Computed values

According to r2SCAN + a Boltzmann size-effect model, delta-Ni$_5$Ga$_3$ (top-surface normal (111), J in the surface plane, J ⊥ [1-10], single crystal, p = 0, b > a setting) (remark: not checked against measurements; its bulk resistivity comes from a calculation that missed its lab check) has a square-wire resistivity at 295 K (5 nm wide) of 39.7 μΩ cm, a square-wire resistivity at 295 K (10 nm wide) of 26.3 μΩ cm and a square-wire resistivity at 295 K (20 nm wide) of 19.5 μΩ cm. At the PBEsol + a Boltzmann size-effect model level, ScCu2Si2 [I4/mmm] (averaged over orientations, single crystal with fully diffuse surfaces) (remark: not checked against measurements; its bulk resistivity comes from a calculation that missed its lab check) shows a square-wire resistivity at 295 K (5 nm wide) of 43.5 μΩ cm, a square-wire resistivity at 295 K (10 nm wide) of 26.5 μΩ cm, a square-wire resistivity at 295 K (20 nm wide) of 17.8 μΩ cm and a square-wire resistivity at 295 K (50 nm wide) of 12.6 μΩ cm. According to r2SCAN + a Boltzmann size-effect model, LiPdIn$_2$ [Fm-3m] (monocrystalline, zero surface specularity, mean over crystallographic orientations) (remark: not checked against measurements; its bulk resistivity comes from a calculation that missed its lab check) has a square-wire resistivity at 295 K (5 nm wide) of 34.0 μΩ cm, a square-wire resistivity at 295 K (10 nm wide) of 21.7 μΩ cm, a square-wire resistivity at 295 K (20 nm wide) of 15.5 μΩ cm and a square-wire resistivity at 295 K (50 nm wide) of 11.8 μΩ cm. According to r2SCAN + a Boltzmann size-effect model, CaCu$_5$ [P6/mmm] ((0001)-oriented single crystal, current direction [11-20], completely diffuse boundary scattering at the surfaces) (remark: not checked against measurements; its bulk resistivity comes from a calculation that missed its lab check) has a square-wire resistivity at 295 K (5 nm wide) of 26.4 μΩ cm, a square-wire resistivity at 295 K (10 nm wide) of 17.0 μΩ cm and a square-wire resistivity at 295 K (20 nm wide) of 12.1 μΩ cm. According to r2SCAN + a Boltzmann size-effect model, LiNi$_2$Si [Fm-3m] ((001)-oriented single crystal, current direction [110], completely diffuse boundary scattering at the surfaces) (remark: not checked against measurements; its bulk resistivity comes from a calculation that missed its lab check) has a square-wire resistivity at 295 K (5 nm wide) of 20.7 μΩ cm, a square-wire resistivity at 295 K (10 nm wide) of 13.6 μΩ cm and a square-wire resistivity at 295 K (20 nm wide) of 9.95 μΩ cm. According to r2SCAN + a Boltzmann size-effect model, Ru$_2$Si [Pnma] ((111)-oriented single crystal, current in the (111) plane at 90° to [1-10], completely diffuse boundary scattering at the surfaces) (remark: not checked against measurements; its bulk resistivity comes from a calculation that missed its lab check) has a square-wire resistivity at 295 K (5 nm wide) of 74.1 μΩ cm, a square-wire resistivity at 295 K (10 nm wide) of 59.1 μΩ cm and a square-wire resistivity at 295 K (20 nm wide) of 51.8 μΩ cm. According to r2SCAN + a Boltzmann size-effect model, V$_2$AlC MAX phase ((10-10)-oriented single crystal, current direction [-12-10], completely diffuse boundary scattering at the surfaces) (remark: not checked against measurements; its bulk resistivity comes from a calculation that missed its lab check) has a square-wire resistivity at 295 K (5 nm wide) of 26.9 μΩ cm, a square-wire resistivity at 295 K (10 nm wide) of 20.4 μΩ cm and a square-wire resistivity at 295 K (20 nm wide) of 17.0 μΩ cm. According to RPBE + a Boltzmann size-effect model, LiPtGa$_2$ [Fm-3m] (monocrystalline, zero surface specularity, mean over crystallographic orientations) (remark: not checked against measurements; its bulk resistivity comes from a calculation that missed its lab check) has a square-wire resistivity at 295 K (5 nm wide) of 33.1 μΩ cm, a square-wire resistivity at 295 K (10 nm wide) of 21.9 μΩ cm, a square-wire resistivity at 295 K (20 nm wide) of 16.2 μΩ cm and a square-wire resistivity at 295 K (50 nm wide) of 13.0 μΩ cm. At the r2SCAN + a Boltzmann size-effect model level, Heusler Pd$_2$ScAl [Fm-3m] ((001)-oriented single crystal, current direction [110], completely diffuse boundary scattering at the surfaces) (remark: not checked against measurements; its bulk resistivity comes from a calculation that missed its lab check; the lattice has imaginary phonons at 295 K in one or more functionals) shows a square-wire resistivity at 295 K (5 nm wide) of 44.0 μΩ cm, a square-wire resistivity at 295 K (10 nm wide) of 31.9 μΩ cm and a square-wire resistivity at 295 K (20 nm wide) of 26.1 μΩ cm. At the PBEsol + a Boltzmann size-effect model level, anti-rutile Ti$_2$N (monocrystalline, zero surface specularity, mean over crystallographic orientations) (remark: not checked against measurements; its bulk resistivity comes from a calculation that missed its lab check) shows a square-wire resistivity at 295 K (5 nm wide) of 55.8 μΩ cm, a square-wire resistivity at 295 K (10 nm wide) of 39.7 μΩ cm, a square-wire resistivity at 295 K (20 nm wide) of 31.8 μΩ cm and a square-wire resistivity at 295 K (50 nm wide) of 27.3 μΩ cm. At the r2SCAN + a Boltzmann size-effect model level, Pt2CdZn [P4/mmm] ((110) top surface, current along [1-10], single crystal with fully diffuse surfaces) (remark: not checked against measurements; its bulk resistivity comes from a calculation that missed its lab check) shows a square-wire resistivity at 295 K (5 nm wide) of 29.8 μΩ cm, a square-wire resistivity at 295 K (10 nm wide) of 16.9 μΩ cm and a square-wire resistivity at 295 K (20 nm wide) of 10.3 μΩ cm. At the r2SCAN + a Boltzmann size-effect model level, YCo2Si2 [I4/mmm] ((110) top surface, current in that plane and perpendicular to [1-10], single crystal with fully diffuse surfaces) (remark: not checked against measurements; its bulk resistivity comes from a calculation that missed its lab check) shows a square-wire resistivity at 295 K (5 nm wide) of 22.8 μΩ cm, a square-wire resistivity at 295 K (10 nm wide) of 15.4 μΩ cm and a square-wire resistivity at 295 K (20 nm wide) of 11.5 μΩ cm.